{"compound": "Sc6NiPt3Cu6", "space_group": "P-6", "method": "hybrid DFT (HSE06)", "density of states within about 0.4 eV of the Fermi energy [states/eV per atom]": 0.502}
{"compound": "P2SeS2O2", "space_group": "C2/c", "method": "r²SCAN+D3(BJ)", "density of states within about 0.4 eV of the Fermi energy [states/eV per atom]": 0.207}